DFT results

compound  case  functional  remark  Mo 3d5/2 binding energy (referenced to the Fermi level, calibrated to one measured line) [eV]  Mo 3d5/2 binding energy shift relative to the substrate peak [eV]  Mo 3d5/2 initial-state shift vs. the substrate line [eV]  relaxation contribution to the Mo 3d5/2 chemical shift with respect to the substrate peak [eV]
Mo(110), with half a layer of O in threefold hollows (2×1)  surface Mo atom (bonded to 2 O and 10 Mo, and to Cl of the adsorbate; 1.1 Å below the adsorbate-free surface's top heavy atom) beside reacted HCl (split into Cl (on Mo) and H (on Mo)), coverage 0.89 per nm²  r2SCAN ΔSCF on r2SCAN+rVV10 geometries  other products may be lower  228.34  0.45  0.57  -0.12